Computed values

- hexagonal gallium nitride, silicon-vacancy pair (SiGa–VGa), charge 0, spin 1, about C1 symmetry, nucleus: N with 3 Ga at 1.91 to 1.93 Å, 3.6 Å from the atom with the most spin: r²SCAN on HSE06 geometries (remark: the ground state is unsure; in a test radical the isotropic part was over 25% off the all-electron value) isotropic hyperfine parameter A$_{iso}$ of ¹⁴N 29.8 MHz, ¹⁴N anisotropic hyperfine constant b (A∥ = a + 2b) 18.3 MHz
- β-silicon nitride, carbon-oxygen pair (C$_\text{N}$–O$_\text{i}$), charge +2, spin 1/2, on the N site with 3 Si at a mean 1.73 Å, about C1 symmetry, nucleus: N with 3 Si at 1.70 to 1.77 Å, 2.87 Å from the atom with the most spin: r²SCAN on HSE06 geometries (remark: in a test radical the isotropic part was over 25% off the all-electron value) isotropic hyperfine parameter A$_{iso}$ of ¹⁴N 8.17 MHz, ¹⁴N anisotropic hyperfine constant b (A∥ = a + 2b) 1.98 MHz
- wurtzite aluminum nitride in P6$_3$mc, antisite nitrogen on the aluminum sublattice (NAl), charge -3, spin 1/2, about C1 symmetry, nucleus: N with 4 Al at 1.80 to 2.10 Å, 2.83 Å from the atom with the most spin: HSE06 isotropic hyperfine parameter A$_{iso}$ of ¹⁴N 4.10 MHz, ¹⁴N anisotropic hyperfine constant b (A∥ = a + 2b) 1.03 MHz, ¹⁴N NQCC -0.60 MHz, EFG asymmetry (V$_{xx}$ − V$_{yy}$)/V$_{zz}$ 0.35, site spin magnetisation (Voronoi-cell integration) 0.018 electrons, integrated s spin density inside the atomic PAW sphere 0.002 electrons
- sinoite (disilicon dinitride oxide), boron-vacancy pair (BSi–VO), charge 0, spin 1/2, about C1 symmetry, nucleus: N with 3 Si at 1.72 to 1.73 Å, 1.73 Å from the atom with the most spin: r²SCAN on HSE06 geometries (remark: in a test radical the isotropic part was over 25% off the all-electron value) isotropic hyperfine parameter A$_{iso}$ of ¹⁴N 24.5 MHz, ¹⁴N anisotropic hyperfine constant b (A∥ = a + 2b) 3.58 MHz
- α-quartz silica in P3$_2$21, arsenic-nitrogen pair (AsSi–NO), charge +1, spin 1/2, about C1 symmetry, nucleus: N with 1 As at 1.76 Å and 1 Si at 1.76 Å, part of the defect and with the most spin: PBEsol on HSE06 geometries isotropic hyperfine parameter A$_{iso}$ of ¹⁴N 17.3 MHz, ¹⁴N anisotropic hyperfine constant b (A∥ = a + 2b) 35.9 MHz, ¹⁴N NQCC -4.77 MHz, site spin magnetisation (Voronoi-cell integration) 0.780 electrons
- h-BN in P63/mmc, vacancy of B, at the measured lattice, charge -1, spin 1, about D3h symmetry, nucleus: N with 2 B at 1.40 Å, with the most spin, mean of 3 alike: PBEsol on HSE06 geometries isotropic hyperfine parameter A$_{iso}$ of ¹⁴N 47.4 MHz, ¹⁴N anisotropic hyperfine constant b (A∥ = a + 2b) 13.7 MHz, ¹⁴N NQCC 1.77 MHz, site spin magnetisation (Voronoi-cell integration) 0.565 electrons